Simulation summary

Within RPBE//rev-vdW-DF2, the reaction MoO2Cl2* → MoOCl2* + O* on Si-terminated Mo3Si(110) precovered with 8.9 Si per nm² (1.35 nm² cell) is found to have a transition-state energy relative to the gas-phase reactant of -0.55 eV and a transition-state destabilisation relative to the clean surface, both energies referenced to the gas (positive = less stable) of -0.13 eV.

The etch step *TaOCl + *Cl → TaOCl2(g) (the Ta is an adatom, and takes Cl from the terrace) on Ta(110) with 0.8×10¹⁴ Cl/cm² on its terrace (surface unit cell of 1.23 nm²) was studied in rev-vdW-DF2//r2SCAN+rVV10 (remark: not checked against measurements; the open-shell product is less sure), where its E_rxn to the isolated products equals 5.28 eV, its product desorption energy equals 4.68 eV and its negative of the adsorption energy of the gaseous product in its most stable adsorbed form found equals 4.86 eV.

A recoiling B atom in BN [F-43m] (bonded to 4 N, 184-atom cell at 0 K, kicked about 3° off [111], 3° from pointing at a bonded neighbour, on a line that passes 0.1 Å from the N atom 1.6 Å ahead) was studied in r2SCAN molecular dynamics, where its greatest distance of the primary recoil atom from its original site for an initial kinetic energy of 42.8 eV equals 0.86 Å.

Within DD-PBE0 on HSE06 geometries, the hafnium-yttrium pair (Hf_Al–Y_Al) in wurtzite AlN [P63mc] (charge -1, spin 1, about Cs symmetry, nucleus: Al with 4 N at 1.82 to 1.90 Å, 5.47 Å from the atom with the most spin, mean of 2 alike) is found to have a N↑ − N↓ in the atom's Voronoi cell of 0.008 electrons.

polar orthorhombic (Pca21) ZrO2 with S on 1.56% of the anion sites (stress-free, Zr32O63S cell, single domain, axis 1 the long one and 3 along the polarization as counted from fluorite) was studied in GGA-PBEsol (remark: not checked against measurements), where its elastic modulus C44 equals 78 GPa, its elastic modulus C55 equals 84 GPa and its elastic modulus C66 equals 117 GPa.

A surface Si atom (bonded to 3 N, and to F of the adsorbate; 0.4 Å below the adsorbate-free surface's top heavy atom) beside reacted BF3 (split into BF2 (on N and Si) and F (on Si)) on pristine (0001) facet of β-phase Si3N4 (θ = 0.67 nm⁻²) was studied in r2SCAN ΔSCF on r2SCAN+rVV10 geometries (remark: its lab check passed, but had no case like this; the surface is metastable, as it has a lower form; other products may be lower), where its EB(Si 2p3/2) (adsorbate-free surface E_vac = 0, calibrated to one experimental line) equals 107.65 eV, its Si 2p3/2 CLS relative to the substrate component equals 0.84 eV, its initial-state component of the Si 2p3/2 binding energy shift with respect to the substrate line equals 0.67 eV and its Si 2p3/2 XPS shift due to final-state effects, measured from the substrate's own peak equals 0.17 eV.

A Ga atom (bonded to 4 O; 3.14 Å from the defect) at interstitial H (charge -1; as a hydroxyl; nearest metals Zn at 2.2 Å, Zn at 2.4 Å, Zn at 2.5 Å, In at 3.0 Å and In at 3.1 Å) in amorphous mixed oxide of indium, gallium and zinc in the atomic proportions 3:2:1 was studied in r²SCAN (remark: such values missed their lab check; a learned potential made the glass; the structure isn't a minimum in HSE06; it may ionize in a larger cell; metals trap two of the electrons, and in HSE06 such forms are almost never as stable as charge +1), where its ⁷¹Ga C_Q equals 14.2 MHz and its electric field gradient asymmetry parameter equals 0.66.

The aluminum-yttrium pair (Al_Zr–Y_Zr) in baddeleyite (ZrO2) (charge -1, spin 1/2, about C1 symmetry, nucleus: Y with 7 O at 2.16 to 2.57 Å, part of the defect, 2.57 Å from the atom with the most spin) was studied in HSE (remark: this charge is never the stable one; the isotropic part lacks core polarization), where its ⁸⁹Y isotropic hyperfine coupling constant equals -7.95 MHz and its axial component b of the ⁸⁹Y hyperfine tensor (where A∥ = a + 2b) equals -1.84 MHz.

An O atom (bonded to 4 Zn; 3.78 Å from the defect) at interstitial H (charge -1; as a hydroxyl; nearest metals Zn at 2.5 Å, In at 2.5 Å, Zn at 2.6 Å, In at 2.7 Å and Zn at 2.7 Å) in In-Zn-O in the amorphous phase (In:Zn at. ratio 1:3) was studied in r²SCAN (remark: not checked against measurements; a learned potential made the glass; it may ionize in a larger cell; metals trap two of the electrons, and in HSE06 such forms are almost never as stable as charge +1; without the cell's charged background, about 0.2 eV higher per unit of positive charge; with the core hole its sign may differ), where its initial-state O 1s binding energy relative to the average for oxygen in the defect-free film equals -0.13 eV and its initial-state O 1s core-level shift (CLS) from the same atom's binding energy in the pristine structure equals 0.12 eV.

Within r2SCAN on r2SCAN+rVV10 geometries, an unsupported (100) nanosheet comprising 6 cationic layers of antipolar Pbca-HfO2 (Miller indices referred to a 10.0 × 5.2 × 5.0 Å cell, under -1.5% biaxial strain, clean surfaces) (remark: not checked against measurements; it may have no barrier to the lower form; only metastable) is found to have a γ_surf (mean of both faces, relative to the equally strained crystal) of 2.19 J m-2, a total energy minus that of the strain-free bulk P21/c structure of 652.6 meV per cation and an absolute difference in E_vac between the top and bottom surfaces of 0.35 eV.

The carbon-gallium pair (C_O–Ga_Al) in corundum (Al2O3) (charge -1, spin 1/2, about C1 symmetry, nucleus: Al with 5 O at 1.85 to 2.10 Å and 1 C at 1.98 Å, 1.98 Å from the atom with the most spin) was studied in HSE (remark: the isotropic part lacks core polarization), where its smallest-magnitude principal component of A(²⁷Al) equals 38.5 MHz, its aluminum-27 A-tensor principal value ranked second by magnitude equals 38.9 MHz and its largest-magnitude principal component of A(²⁷Al) equals 56.2 MHz.

Within HSE, Li on Ga's site in GaAl7N8 [Cm] (an ordered alloy, with the pure elements as reservoirs) (remark: not checked against measurements) is found to have a formation energy in the -2 charge state with the Fermi level at the valence band maximum of 7.45 eV.

Within r2SCAN with half a core hole, an O atom (neighbours Zn at 2.00 Å (which has 4 O), Zn at 2.01 Å (4 O), Zn at 2.06 Å (4 O), In at 2.06 Å (4 O); 2.26 Å from the defect) at an O vacancy (charge +2; the missing O was bonded to 2 In and 2 Zn; nearest metals Zn at 2.2 Å, In at 2.5 Å, In at 2.6 Å, Zn at 2.7 Å and Zn at 3.1 Å) in amorphous In-Zn oxide (In:Zn = 1:2) (1 eV broadening, energy scale calibrated to ZnO's measured peak) (remark: such values missed their lab check; a learned potential made the glass) is found to have a photon energy at which the O K-edge absorption cross section first reaches 0.25 Mb of 531.44 eV, an O K-edge XAS centroid (528–548 eV) of 538.62 eV, an energy position of peak 1 of 2 in the O K-edge X-ray absorption near-edge structure of 534.9 eV and an E_peak (O K-edge XAS, 2nd of 2 peaks) of 542.3 eV.

Within HSE, H at an interstitial site in amorphous In-Hf-Zn oxide (In:Hf:Zn = 3:1:2 at. ratio) (averaged over sites, Fermi level at EC, chemical potential from ½H2) (remark: a learned potential made the glass; not checked against measurements) is found to have a formation energy of the defect in the +1 charge state of -0.48 eV and a defect formation energy for q = -1, with only the hydride counted at q = -1 of 0.70 eV.

Within HSE, the calcium-scandium pair (Ca_Ga–Sc_Ga) in wurtzite GaN [P63mc] (charge 0, spin 1/2, about C1 symmetry, nucleus: Sc with 4 N at 2.01 to 2.08 Å, part of the defect, 4.9 Å from the atom with the most spin) (remark: transition-metal guests' couplings missed their lab check) is found to have a ⁴⁵Sc isotropic hfc constant of -0.05 MHz and an anisotropic hyperfine constant b of ⁴⁵Sc (A∥ = a + 2b) of 0.13 MHz.

the reaction Ta((CH3)3CN)(HN(CH3)2)(NH2)* → Ta((CH3)3CN)(NH2)* + HN(CH3)2* on N-terminated ε-TaN(10-11) was studied in harmonic transition-state theory on rev-vdW-DF2 (remark: this method missed its lab check on barriers; the saddle is mainly another motion than the bond's breaking), where its log10(kf/s⁻¹) at 200 °C equals -0.1, its log10(kf/s⁻¹) at 300 °C equals 2.4, its log10(kf/s⁻¹) at 400 °C equals 4.2 and its log10 of the reverse rate constant in s⁻¹ at 300 °C, per site at unit coverages equals -2.0.